Calculated properties

With DFT (r2SCAN), we obtain for KAlSeTe (space group I212121) (+2.4% uniaxial strain along [010]) an ε(0) of 9.1.
Calculations on trigonal HfSn2O6 (hafnium tin oxide) (space group P-31m, #162) (-1.2% uniaxial strain parallel to [0001]) with N12 yield an ε(0) of 16.8.
Calculations on monoclinic Zn2SO (space group Pm, #6) with DFT (PBEsol) (remark: doubtful) yield an ε(0) of 10.6.
Calculations on trigonal CaCd2Sb2 (calcium cadmium antimonide) (space group P-3m1, #164) with DFT (r2SCAN) (remark: doubtful) yield an ε(0) of 23.0.
With DFT (r2SCAN), we obtain for monoclinic MgGeP2O8 (space group C2/m, #12) (-1% uniaxial strain parallel to [001]) an ε(0) of 8.2.
With r2SCAN+D3(BJ)-ATM, we obtain for tetragonal SrCu2SiS4 (space group I-42m, #121) (+3.6% equibiaxial strain in (001)) an ε(0) of 11.1.
Calculations on trigonal KInSe2 (potassium indium selenide) (space group P-3m1, #164) with DFT (r2SCAN) yield an ε(0) of 13.5.
Calculations on cubic Ca6ZrSe8 (calcium zirconium selenide) (space group Fm-3m, #225) with DFT (r2SCAN) yield an ε(0) of 12.4.
Calculations on trigonal SrAg2S2 (strontium silver sulfide) (space group P-3m1, #164) with DFT (PBEsol) (remark: doubtful) yield an ε(0) of 15.1.
With r2SCAN+D3(BJ)-ATM, we obtain for defect stannite ZnGa2Se4 (space group I-42m, #121) an ε(0) of 9.9.
With DFT (PBEsol), we obtain for hexagonal NaGaSi (sodium gallium silicide) (space group P6_3/mmc, #194) (remark: doubtful) an ε(0) of 41.1.
With DFT (r2SCAN), we obtain for tetragonal AgZn2AlS4 (silver zinc aluminum sulfide) (space group I-42m, #121) (in the unit cell of NaZn2AlS4) an ε(0) of 8.8.